DFT results

Hg8Mo3O13 (P2/c) | r²SCAN+rVV10 | shear modulus 21 GPa | Young's modulus 55 GPa
Y₄Ni₃ZrO₁₄ (yttrium nickel zirconium oxide) (R3̄m), (112̄0)-oriented surface, non-spin-polarized | r²SCAN+U | work function 3.49 eV
LaCuO₂ (lanthanum copper oxide) (Pnma) | r²SCAN | electronic permittivity by r2SCAN 5.11
Tc₅Si₃ (technetium silicide) (P4/mmm) | r²SCAN | formation energy -0.30 eV per atom
K₈Pr₆S₁₂Se₃ (P2) | r²SCAN+rVV10 with independent particles and HSE06's gap | spread of the onset of absorption between polarisations 0.76 eV | electronic permittivity by independent particles 4.95 | limiting solar efficiency of a film 500 nm thick 19.0 % | absorption coefficient at 589 nm 2.39 per μm
(110) B₄BeCr₃Si surface (Imm2), non-spin-polarized | GGA-PBEsol | work function 4.89 eV
La₂NiRuO₆ (lanthanum nickel ruthenium oxide) (P2₁/c) | r²SCAN | largest atomic moment 1.57 μB | lead of parallel spins over the best other order -10.8 meV per magnetic atom
K3Nb3O6(BO3)2 (P31m) | r²SCAN | bulk modulus 125 GPa
GeS₂Sr₃ (C2/m) | r²SCAN+rVV10 | density 3.91 g/cm³ | energy above competing phases 137 meV/atom | cohesive energy 4.44 eV/atom
Ag₂Cu₉AuO₆ (silver copper gold oxide) (P3̄m1) | r²SCAN+U | formation energy -0.48 eV per atom
CoNiPSi (Pmc2₁), spin-orbit: if heavy | linear response in r²SCAN | electron-phonon coupling λ 0.27
Ta-Ru compound Ta₄Ru₃ (R3̄m) | GGA-PBEsol | calculated band gap 0.00 eV
C₂Li₄LuO₄Sc₃ (C2/m) | r²SCAN | density 4.74 g/cm³ | energy above competing phases 27 meV/atom | cohesive energy 5.55 eV/atom
CdSb₂ (cadmium antimonide) (I4₁22) | r²SCAN+rVV10 | bulk modulus 36 GPa
AsClHgZn (Pna2₁) | r²SCAN | volume 28.9 Å³ per atom
F₃Nb₂O₃ (C2/c) | r²SCAN+rVV10, from the Fermi surface | mean plasma frequency 3.19 eV
Sc-W-Os compound Sc₂WOs₃ (P6₃/mmc), (101̄0)-oriented surface | DFT-LDA | surface energy 2.74 J/m²
Ca₂ZrNbO₆ (calcium zirconium niobium oxide) (P2₁/c) | r²SCAN+rVV10 | largest atomic moment 0.36 μB | magnetisation 0.00 T | size of the spin polarisation at Fermi level 0.00 % | lead of parallel spins over the best other order -8 meV per magnetic atom
GeI₂La₂ (R3̄m), temperature: 900, bands: hse06, carriers: electrons, doping: 19 | r²SCAN's bands fitted to HSE06's (with spin-orbit coupling) | band gap of the bands used, in HSE06 with spin-orbit coupling 0.63 eV
BaPd₃Sb₅ (barium palladium antimonide) (P6/mmm) | r²SCAN | density 7.40 g/cm³ | energy above competing phases 186 meV/atom | cohesive energy 3.44 eV/atom | states at Fermi level 0.52 per eV per atom
Ru4AlSi3 (P4/mmm), (110) surface | r²SCAN | surface energy 2.09 J/m²
Ba₂YAg₅S₆ (barium yttrium silver sulfide) (C2/m) | Boltzmann equation in r²SCAN | mean lattice thermal conductivity at 300 K by the Boltzmann equation in r2SCAN 0.63 W/(m K) | lattice thermal conductivity in its worst direction at 300 K by the Boltzmann equation in r2SCAN 0.43 W/(m K) | ratio of the best direction's lattice thermal conductivity to the worst's at 300 K by the Boltzmann equation in r2SCAN 1.83 | mean width of the phonons, as a share of their frequency, at 300 K by the Boltzmann equation in r2SCAN 7.70 % | share of the lattice thermal conductivity that is tunnelling between modes at 300 K by the Boltzmann equation in r2SCAN 30.50 %
Cu₂GeHgS₃Te (Cm) | r²SCAN | lattice thermal conductivity in its best direction at 300 K by the Boltzmann equation in r2SCAN 1.44 W/(m K)
(110) cobalt dioxide surface (Pbcn) | r²SCAN | work function 6.56 eV
LiYMgWN4 (I-4) | r²SCAN | largest coupling of a longitudinal thickness vibration 5.0 % | largest longitudinal piezoelectric strain coefficient 22.5 pC/N | largest longitudinal piezoelectric stress coefficient 1.08 C/m² | largest transverse coefficient e31,f of a clamped film 2.90 C/m² | largest longitudinal piezoelectric voltage coefficient 108.3 mV m/N | largest harvesting figure e31,f²/ε 47.0 GPa
MnFeB₄ (manganese iron boride) (Pmc2₁) | r²SCAN | magnetic moment 0.17 μB per atom
(101) Al₃Cs₃O₁₆SiTi₄ surface (P4̄2m) | r²SCAN | surface energy 1.05 J/m²
Sc₃SeTe₂ (I4/mmm) | r²SCAN+rVV10 | formation energy -1.46 eV per atom
CsYZnTe3 (Cmcm) | r²SCAN | bulk modulus 20 GPa
hexagonal Mn5Si3 (P63/mcm) | r²SCAN | shear modulus 89 GPa | Young's modulus 222 GPa
(101) chalcopyrite zinc silicon arsenide surface (I4̄2d) | r²SCAN+rVV10 | surface energy 0.99 J/m²
Er₂HfS₅ (erbium hafnium sulfide) (C2/m), temperature: 300 | GGA-PBEsol | lattice thermal conductivity along c at 300 K by the Boltzmann equation in PBEsol 5.47 W/(m K)